Q: What does r2SCAN+rVV10 give for an I-43d Cu15Si4 (110)/Pm-3m Ba3SnO (110) stack?
A: The work of separation is 1.70 J/m², the shortest distance across is 2.56 Å and the contact potential is 2.73 eV.